Calculated properties

According to GAM, Bi_Sn (next to 2 Ag and 5 Au) in Au₇AgIn₆Sn₂ in Pmm2 (1 of 4 replaced) has a density of states within about 0.4 eV of the Fermi level of 0.322 states/eV per atom.
According to HSE06, ScNbSi in P4/nmm has a calculated band gap of 0.00 eV.
According to HSE06, Al substituting for B in SrCu2B2O6 in I4/mcm (1 in 8) (remark: not the ground state; doubtful: two programs disagree under PBEsol) has a calculated gap between filled and empty levels of 3.320 eV and a net spin moment of the cell of 8 μB.
At the r2SCAN level, Ni₃N(112̄0) surface in P6₃22 (11.4 Å thick layer) shows a density of states within about 0.2 eV of the Fermi level of 0.649 states/eV per atom.
At the r2SCAN+rVV10 level, a 2D sheet of simple hexagonal graphite (C) (2L) shows a cleavage energy of 0.32 J/m².
At the PBEsol level, NaTmS₂O₈(010) surface in P2₁/m (3.4 Å thick layer) shows a mean distance to the nearest neighbour of 1.627 Å, a distance between the film's outermost nuclei of 2.429 Å and a shortest distance between two atoms of 1.458 Å.
According to PBEsol, Fe₆Ge₂P in P6̄2m (remark: without LO-TO splitting) has a highest zone-center phonon of 456 cm⁻¹.
According to r2SCAN, YIr₃Al₂ in P6/mmm has an elastic constant C33 of 335.1 GPa, an elastic constant C44 of 91.29 GPa, a Poisson's ratio (Hill average) of 0.273, a longitudinal speed of sound in a polycrystal of 5.251 km/s, a transverse speed of sound in a polycrystal of 2.933 km/s and an elastic Debye temperature of 379.2 K.
At the PBEsol level, a neutral Cd-on-Zn antisite (site 1 of 4) in CdZn4S5 in Cm (30-atom cell, from the pure elements) shows a formation energy of 0.48 eV.
At the TASK level, Sn_Sb (site 1 of 2) in Ca₂Sb₂O₇ in Imma (1 of 8 replaced) shows a net spin moment of the cell of 1 μB and a largest spin moment on one atom of 0.240 μB.
According to HISS, Pb substituting for Al in Ta5AlSi2 in Fmmm (1 in 4) has a density of states within about 0.4 eV of the Fermi level of 0.214 states/eV per atom.
According to PBEsol, KTlCdSnTe₄(010) surface in I222 (12.6 Å thick layer) has an ionization energy of 5.48 eV.